Computed values

At the PBE level, ordered Sn0.25Ge0.5Si0.25O2 in Pm, No. 6 (remark: doubtful: it includes the strain energy of another functional's geometry) shows an energy of mixing from Ge3SiO8 and Sn3SiO8 in the P2/m structure of 27.98 meV/atom. At the PBE level, ordered Sn0.5Ge0.25Si0.25O2 in P2/m, No. 10 (remark: doubtful: it includes the strain energy of another functional's geometry) shows an energy of mixing from Ge3SiO8 and Sn3SiO8 in the P2/m structure of 23.77 meV/atom.